Calculated properties

formula & case & method & remark & result \\
\hline
indium gallium zinc oxide & O knock-on, layered Ga/Zn-ordered phase, axes b < a < c, first shell 2 Ga and 2 Zn, N = 182, 0 K, initial velocity along [1 -0.3 -0.75], 42° from the nearest neighbour bond, O atom 2.6 Å along the track at 0.3 Å impact parameter, one trajectory, recoil energy 24.8 eV & r2SCAN molecular dynamics & - & number of surviving Ga vacancies 0.00; number of surviving In vacancies 0.00; number of surviving O vacancies 1; number of surviving Zn vacancies 0.00; number of surviving interstitials, off-site atoms and antisites 2; like-atom replacement count 0.00 \\
c-elemental silicon & substitutional Pt dopant complexed with Li in an interstitial position, charge 0, spin 1/2, about C1 symmetry, nucleus: Si with 1 Pt at 2.35 Å, 3 Si at 2.35 to 2.39 Å and 1 Li at 2.66 Å, 2.35 Å from the atom with the most spin & r2SCAN on HSE06 geometries & the ground state is unsure & site spin magnetisation (Voronoi-cell integration) 0.134 electrons \\
bare NiAl(110) surface & ordered monolayer of the thiol C18H38S (R-SH → RS* + ½ H2, R = octadecyl), molecular coverage 3.46 nm⁻², 2 per periodic cell & optB88-vdW on rev-vdW-DF2 geometries & not checked against measurements & reaction energy per molecule relative to the uncoated surface and gas-phase molecules (negative = favorable) -3.19 eV \\
Si3N4 (amorphous, surface F: 4.3 nm⁻², surface NH: 4.3 nm⁻²) & etch step (*N)2(*NH)SiF + HF(g) + NH3(g) → (*N)(*NH)SiF2 + *NH + NH3(g) (HF breaking the Si-N back bond (to *N), with NH3 as the proton's relay), Si site with initial bond lengths Si-F 1.59 Å and Si-N 1.69, 1.80, 1.84 Å, breaking the 1.84 Å bond, 1.16 nm² cell & rev-vdW-DF2//r2SCAN+rVV10 & not checked against measurements; one patch of a glass that a learned potential made; one site of one small amorphous model; the surface is metastable, as it has a lower form & total binding energy of the two coadsorbed reactants relative to the free molecules and surface (negative if bound) -1.39 eV \\
beta-carborundum & C-site Zr, charge-neutral defect, Zr relaxed from the lattice site to an interstitial-like position next to a vacancy & r2SCAN + T-matrix & not checked against measurements & lowest resonance frequency of phonon scattering from scattering phase shifts, sharp and broad resonances alike 2.9 THz \\
In-Ga-O in the amorphous phase (In:Ga at. ratio 1:1) & In atom (with a share of the trapped electrons; neighbours O at 2.18, 2.22, 2.31, 2.40 and 2.51 Å; nearest metal Ga at 2.86 Å; 1.98 Å from the defect) at an O vacancy with one H 2.1 Å away (charge -1; as H on metal; the missing O was bonded to 2 In and 1 Ga; the metals nearest to the vacant site are Ga at 1.6 Å, In at 2.0 Å, In at 2.2 Å, In at 3.7 Å and Ga at 3.7 Å) & LAK on r2SCAN geometries & such values missed their lab check, which had only other elements; a learned potential made the glass; it may ionize in a larger cell; metals trap two of the electrons, and in HSE06 such forms are almost never as stable as charge +1 & ¹¹⁵In quadrupolar coupling constant C_Q 299 MHz; ηQ 0.23 \\
amorphous In-Ga-Zn oxide (In:Ga:Zn = 2:3:1) & In atom (bonded to 5 O; 3.34 Å from the defect) at an O vacancy (charge +2; the missing O was bonded to 4 In; nearest metals In at 2.2 Å, In at 2.4 Å, In at 2.6 Å, Ga at 2.7 Å and In at 2.8 Å) & DFT (r2SCAN) & such values missed their lab check, which had only other elements; a learned potential made the glass & ¹¹⁵In quadrupolar coupling constant C_Q 200 MHz; ηQ 0.87 \\
interstitial O near the interface of Al2O3 on cation-terminated In0.5Ga0.5As(001) & 0.7 Å into the In0.5Ga0.5As from interface 2, the lower cation-terminated (001) face of In0.5Ga0.5As against Al2O3, bonded to 1 As + 1 In at charge +2, bonded to 1 Al + 1 Ga + 1 In at charge -2 & TASK & one site in one model; one charge is only metastable; includes a wider rearrangement of the stack; the defect moves or rebonds away from this site; not converged with the cell's size; a charge may be bound only by the small cell; its depth differs with its charge; the same calculation in HSE06 missed its lab check & E(-1/-2) − EV, with EV of In0.5Ga0.5As -0.09 eV \\